Computed values

Li₂Pt₂Sn (space group No. 2) by r2SCAN+rVV10 → G-modulus 41 GPa, elastic modulus (E) 109 GPa
GdCo₂B₂ (space group No. 139) by DFT (r2SCAN) (remark: the magnetic order is undecided) → net spin moment 1.41 μB per atom; vs experiment: saturation moment per atom 1.4 μB (single crystal)
LiCuIn₂Se₄ (space group No. 82), (102) surface by DFT (r2SCAN) → γ_surf 0.48 J/m^2
BaYAgSe₃ (space group No. 63) by hybrid DFT (HSE06) → calculated bandgap 2.07 eV
Zn₂Sn₂AsP₃ (space group No. 5), (111̄) surface by DFT (r2SCAN) → γ_surf 0.78 J/m^2
Cr₅(PO₄)₄ (space group No. 2) by r2SCAN+U → calculated bandgap 1.33 eV
TaCuAl (space group Amm2), (101) surface by DFT (r2SCAN) → γ_surf 2.52 J/m^2
MgCd4Te5 (space group I-4m2) by r2SCAN+rVV10 → highest principal lattice thermal conductivity (LTC) at 300 K from an r2SCAN phonon BTE calculation 3.77 W/m·K
CaZr₅O₁₁ (space group No. 63) by DFT (r2SCAN) → Raman scattering efficiency of the strongest peak above 50 cm⁻¹ 88.2 10⁻⁹ per cm and steradian, combined scattering efficiency of all Raman peaks above 50 cm⁻¹ (longitudinal optical phonons omitted) 825.1 10⁻⁹ per cm and steradian, fraction of the total integrated Raman intensity in the strongest peak 11 %, highest Γ-point phonon frequency without LO–TO splitting 837 cm-1
Sr₃Ni₄Zn₄ (space group No. 217) by DFT (r2SCAN) → G-modulus 30 GPa, elastic modulus (E) 80 GPa
MnVSbO₆ (space group No. 60) by r2SCAN+U, from the elastic constants → polycrystalline longitudinal sound velocity 6.76 km s⁻¹, transverse elastic wave velocity v_t of the polycrystalline material 3.65 km s⁻¹, Θ_D (elastic) 541 K
ZnMoO₄ (space group No. 13) by the Bethe-Salpeter equation for an X-ray absorption spectrum (on r2SCAN's bands) (remark: at one of O's 2 sites) → O K-edge XANES first-peak cross section (BSE) 3.14 Mb